DFT results

pristine TiN(100), C atom (in C8H10O2Ru; bonded to 3 H and C; 5.6 Å above the adsorbate-free surface's top heavy atom) of the adsorbed product of the step Ru(dmbd)(CO)3 → Ru(dmbd)(CO)2* + CO* (dmbd = 2,3-dimethylbutadiene), adsorbate coverage of 0.86 per nm² by r2SCAN on r2SCAN+rVV10 geometries (remark: the product may have lower forms; the hole is probably overscreened in this small cell; a charge-transfer final state, so the main line may lie higher) -> Bader charge on core-ionised C, counting the hole's positive charge -1.11 e, gain in QTAIM electron population of the adsorbate due to the core hole (exaggerates the charge transfer) 0.68
pristine RuAl(110), C atom (in C14H17Ru; bonded to 2 C and Ru, and to Ru of the surface) of reacted Ru(EtCp)2 (split into C14H17Ru (on Al and Ru) and H (on Ru)), adsorbate coverage of 1.00 per nm² by r2SCAN on r2SCAN+rVV10 geometries (remark: other products may be lower) -> C Bader charge (ground state) -0.28 e, Bader charge on core-ionised C, counting the hole's positive charge -1.14 e, gain in QTAIM electron population of the adsorbate due to the core hole (exaggerates the charge transfer) 0.89
0.25 ML O(hcp)/Ru(0001)-(2×2), C atom (bonded to 2 H, C and Ru) of intact adsorbed (2,4-dimethylpentadienyl)(ethylcyclopentadienyl)ruthenium, adsorbate coverage of 0.99 per nm² by r2SCAN on r2SCAN+rVV10 geometries -> C Bader charge (ground state) -0.18 e, Bader charge on core-ionised C, counting the hole's positive charge -1.21 e, gain in QTAIM electron population of the adsorbate due to the core hole (exaggerates the charge transfer) 0.54
hydroxylated monoclinic ZrO2(-111), with 4.5 bridging OH per nm², C atom (in C5HF6O2; bonded to H and 2 C) of reacted hexafluoroacetylacetone (enol) (split into C5HF6O2 (on Zr) and H (on O)), coverage 0.75 per nm² by r2SCAN on r2SCAN+rVV10 geometries (remark: other products may be lower) -> C Bader charge (ground state) -0.04 e, Bader charge on core-ionised C, counting the hole's positive charge -1.23 e, gain in QTAIM electron population of the adsorbate due to the core hole (exaggerates the charge transfer) 0.16
amorphous SiO2 surface with OH at an areal density of 4.1 nm⁻², C atom (in a molecule with no bond to the surface; bonded to H and 2 C) of intact adsorbed hexafluoroacetylacetone (enol), adsorbate coverage of 0.69 per nm² by r2SCAN on r2SCAN+rVV10 geometries (remark: one small patch, and a learned potential made the glass; the surface is metastable, as it has a lower form) -> C Bader charge (ground state) 0.12 e, Bader charge on core-ionised C, counting the hole's positive charge -1.24 e, gain in QTAIM electron population of the adsorbate due to the core hole (exaggerates the charge transfer) 0.05
Ir(111), with a quarter layer of O in fcc hollows (2×2), C atom (in C2F3O2; bonded to 2 O and C) of reacted CF3COOH (split into C2F3O2 (on Ir) and H (on O)), coverage 0.98 per nm² by r2SCAN on r2SCAN+rVV10 geometries (remark: other products may be lower) -> C Bader charge (ground state) 1.71 e, Bader charge on core-ionised C, counting the hole's positive charge 0.49 e, gain in QTAIM electron population of the adsorbate due to the core hole (exaggerates the charge transfer) 0.83
clean Rh(111) surface, C atom (bonded to H and 2 C, and to Rh of the surface; one of 6 alike) of intact adsorbed benzene, adsorbate coverage of 1.01 per nm² by r2SCAN on r2SCAN+rVV10 geometries -> C Bader charge (ground state) -0.10 e, Bader charge on core-ionised C, counting the hole's positive charge -1.18 e, gain in QTAIM electron population of the adsorbate due to the core hole (exaggerates the charge transfer) 0.84
CoAl (cobalt monoaluminide) in Pm-3m, C trapped at a vacancy of Co, C coordinated by 1 Co and 4 Al by DFT (r2SCAN) (remark: run without spin, though r2SCAN would give the crystal moments) -> q_Bader(C) -2.12 e, V_Bader(C) 14.2 Å^3
adsorbate-free (111) surface of CoSi2 with Si/Co/Si as its top three atomic layers, C atom (bonded to 3 H and Al; one of 2 alike) of intact adsorbed AlMe3, adsorbate coverage of 0.91 per nm² by r2SCAN on r2SCAN+rVV10 geometries (remark: at best metastable, as a reacted form is lower) -> C Bader charge (ground state) -0.68 e, Bader charge on core-ionised C, counting the hole's positive charge -1.35 e, gain in QTAIM electron population of the adsorbate due to the core hole (exaggerates the charge transfer) 0.35
clean (010) face of orthorhombic NiSi (Pnma, shortest axis b), C atom (bonded to 3 H and O) of intact adsorbed SiMe3(OMe), adsorbate coverage of 0.89 per nm² by r2SCAN on r2SCAN+rVV10 geometries (remark: the thin slab distorts; the surface is metastable, as it has a lower form) -> C Bader charge (ground state) 0.34 e, Bader charge on core-ionised C, counting the hole's positive charge -0.69 e, gain in QTAIM electron population of the adsorbate due to the core hole (exaggerates the charge transfer) 0.46
bare Al(111), C atom (in CH3; bonded to 3 H, and to Al of the surface) of the adsorbed product of the step SiMe3* → SiMe2* + Me* (earlier: SiMe3(NMe2) dissociates at its bond to NMe2), coverage 0.91 per nm² by r2SCAN on r2SCAN+rVV10 geometries (remark: the product may have lower forms) -> C Bader charge (ground state) -0.69 e, Bader charge on core-ionised C, counting the hole's positive charge -1.34 e, gain in QTAIM electron population of the adsorbate due to the core hole (exaggerates the charge transfer) 0.46
structurally distorted (100)-oriented cubic TaN with a bare surface, C atom (bonded to O and Mo, and to 2 Ta of the surface; one of 2 alike) of intact adsorbed Mo(CO)6, adsorbate coverage of 0.65 per nm² by r2SCAN on r2SCAN+rVV10 geometries (remark: the thin slab distorts; the surface is metastable, as it has a lower form) -> C Bader charge (ground state) 0.15 e, Bader charge on core-ionised C, counting the hole's positive charge -0.50 e, gain in QTAIM electron population of the adsorbate due to the core hole (exaggerates the charge transfer) 1.09